bare TiN(100), reaction [C2H5S]* + Mo(CO)6 → [C2H5S]Mo(CO)5* + CO at a full inhibitor layer of diethyl sulfide (bound by Et2S → C2H5S* + C2H5*; 2.2 per nm²), less one molecule per cell,, 1.78 nm² cell, gas at 10 Pa by transition-state theory on rev-vdW-DF2//r2SCAN+rVV10 (remark: not checked against measurements; an unconfirmed saddle; with estimated vibrations) => log10 of the site-normalized net reaction rate in s⁻¹ at 150 °C, with competing channels neglected -4.7, log10 of the site-normalized net reaction rate in s⁻¹ at 250 °C, with competing channels neglected -4.2, log10 of the site-normalized net reaction rate in s⁻¹ at 350 °C, with competing channels neglected -3.8
amorphous HfO2 with 6.7 OH per nm², carrying the product of O-H* + Ru(cymene)(chd) → O-Ru(cymene)(chd·H)*, reaction Ru(cymene)(chd·H)* + H2 → RuH(cymene)(chd·H)* + H* (with that H on an atom that held the fragment), 1.19 nm² cell, gas at 10 Pa by transition-state theory on ωB97M-V//r2SCAN+rVV10 (remark: not checked against measurements; a by-product's leaving isn't counted; a lower path may exist; a product has no bond to the surface, and might desorb; one patch of a glass that a learned potential made; other bonds change too; with estimated vibrations) => log10 of the site-normalized net reaction rate in s⁻¹ at 150 °C, with competing channels neglected -17.0, log10 of the site-normalized net reaction rate in s⁻¹ at 250 °C, with competing channels neglected -13.0, log10 of the site-normalized net reaction rate in s⁻¹ at 350 °C, with competing channels neglected -10.2, log10 of the site-normalized net reaction rate in s⁻¹ at 450 °C, with competing channels neglected -8.3
clean tungsten (110) surface, reaction WF6 → WF5* + F* at a full inhibitor layer of aniline (bound by aniline → C6H6N* + ½ H2; 2.7 per nm²), 1.48 nm² surface unit cell, gas-phase pressure of 10 Pa by transition-state theory on optB88-vdW//r2SCAN+rVV10 (remark: not checked against measurements; from a constrained structure, not a true saddle; the adsorbed precursor is ionized, so this holds only at about one per cell; the inhibitors move aside, over an unknown barrier; the product can fall back, so it assumes a further step that takes 1 s; the top may be a constrained point on the way into the layer; with estimated vibrations) => log10 of the site-normalized net reaction rate in s⁻¹ at 250 °C, with competing channels neglected -4.9, log10 of the site-normalized net reaction rate in s⁻¹ at 400 °C, with competing channels neglected -6.7, log10 of the site-normalized net reaction rate in s⁻¹ at 550 °C, with competing channels neglected -7.7
methylated amorphous SiO2 (a model of SiOCH), with 2.8 Si-CH3 and 1.4 OH per nm², reaction Si(NCO)4 → SiC4N4O4(CH3)* (in which the surface's Si-C bond parts, with what it took from the surface in brackets), 1.45 nm² cell, gas at 10 Pa by transition-state theory on ωB97M-V//r2SCAN+rVV10 (remark: r2SCAN+rVV10 missed its lab check on sticking probabilities; one patch of a glass that a learned potential made; the slab may have a lower form; with estimated vibrations) => log10 of the site-normalized net reaction rate in s⁻¹ at 150 °C, with competing channels neglected -26.2, log10 of the site-normalized net reaction rate in s⁻¹ at 250 °C, with competing channels neglected -21.7, log10 of the site-normalized net reaction rate in s⁻¹ at 350 °C, with competing channels neglected -18.7, log10 of the site-normalized net reaction rate in s⁻¹ at 450 °C, with competing channels neglected -16.5